monoclinic Co<sub>3</sub>Sn<sub>4</sub> (C2/m) | r2SCAN meta-GGA | magnetic moment 0.00 μB per atom
orthorhombic MnS<sub>4</sub>Zn<sub>3</sub> (Pmn2<sub>1</sub>) | r2SCAN meta-GGA | average electron effective mass 0.40 m0